Calculated properties

Q: What does r2SCAN+rVV10 give for the reaction Hf(NEtMe)4 → HfC12H32N4(H)* (in which the surface's O-H bond parts, with what it took from the surface in brackets; Hf(NEtMe)4 = tetrakis(ethylmethylamido)hafnium) at a full inhibitor layer of bis(dimethylamino)dimethylsilane (bound by SiMe2(NMe2)2 + H* → SiC4H12N* + C2H7N; 1.7 per nm²), less one molecule per cell, on amorphous HfO2 with 6.7 OH per nm² (1.19 nm² cell) (remark: one patch of a glass that a learned potential made)?
A: The Bader net atomic charge of the reacting O at the saddle point is -1.33 e, the Bader net atomic charge of the reacting H at the saddle point is 0.57 e, the Bader net atomic charge of the reacting Hf at the saddle point is 2.39 e and the Bader net atomic charge of the reacting N at the saddle point is -1.23 e.

Task: estimate the ωB97X-D3(BJ) result for gaseous WH6 (name: tungsten hexahydride).
Answer: shortest distance from the central tungsten atom to a ligand hydrogen atom 1.657 angstrom, center-to-ligand d_max(W–H) 1.709 angstrom, narrowest H–W–H angle 63 deg and ∠(H–W–H)_max 120 deg

Task: estimate the PBE0-D3(BJ)//ωB97X-D3(BJ) result for the gas-phase dissociative electron attachment e⁻ + TiCl2(OH) → TiCl2 + OH⁻ (remark: not checked against measurements).
Answer: E_th (thermochemical, 0 K) 3.26 eV

Q: What does r2SCAN on HSE06 geometries give for N on O's site next to Zn on Ga's site in InGaZnO4 (space group P2/m) (Ga and Zn ordered in rows, charge +1, spin 1/2, on the O site with 2 Ga and 2 Zn at a mean 1.99 Å, about Cs symmetry, nucleus: N with 1 O at 1.35 Å, 1 Ga at 1.88 Å and 2 Zn at 2.18 to 2.20 Å, part of the defect and with the most spin) (remark: this charge is never the stable one; in a test radical the isotropic part was over 25% off the all-electron value)?
A: The isotropic ¹⁴N hfcc is 37.9 MHz and the ¹⁴N anisotropic hyperfine constant b (A∥ = a + 2b) is 28.6 MHz.

Q: What does DFT (PBEsol) give for the band of the O-H stretch of weakly hydrogen-bonded OH bonded to Si (2 modes per cell) at the reacting site before the step O-H* + HfCp(NMe2)3 → O-Hf(C5H5)(NMe2)2* + HNMe2 on low-cristobalite SiO2(101) (single-silanol coverage: 4.9 nm⁻²) (in-plane cell area of 1.6 nm²)?
A: The bond length averaged over the stretching bonds is 0.985 angstrom.

Task: estimate the ωB97X-D3(BJ) result for the HfF4 + SiH2Cl2 → HfHF3 + SiHCl2F ligand-exchange transition state in the gas phase (step 1 of 2 on the singlet surface).
Answer: Hf-F bond length (bond that breaks during the reaction) 2.21 angstrom, MBO(Hf–F) for the bond broken during the reaction 0.34, Si-H bond length (bond that breaks during the reaction) 1.61 angstrom, MBO(Si–H) for the bond broken during the reaction 0.62, Hf-H bond distance (bond that forms during the reaction) 2.08 angstrom and Mayer bond order of the Hf–H bond formed in the reaction 0.31

Q: What does a collision-limit estimate on ωB97M(2)//PBE0-D3(BJ) give for the gas-phase reaction POCl3 → PCl3 + O (remark: not checked against measurements)?
A: The log10 k_∞ (s⁻¹), upper bound, 200 °C is -38.7, the log10 k_∞ (s⁻¹), upper bound, 300 °C is -28.9 and the log10 k_∞ (s⁻¹), upper bound, 400 °C is -22.0.

Task: estimate the ωB97M-V/C-PCM//B3LYP-D4 result for the aqueous cleavage of the As-O bond of As(OH)2-OAs(OH)2 (a cluster model of the native oxide of a III-V compound of As) by F⁻ (explicit solvation by 3 further H2O, 1 mol dm⁻³ etchant, by an associative mechanism) (remark: this method missed its lab check).
Answer: ΔG(separated reactants → reactant complex) at 25 °C 1.4 kJ/mol, ΔG of the adduct intermediate with respect to the separate reactants at 25 °C 33.9 kJ/mol, G_rel(TS2) at 25 °C (As–O bond rupture, isolated reactants = 0) 51.6 kJ/mol and ΔG of the product complex vs. separated reactants (25 °C) 15.1 kJ/mol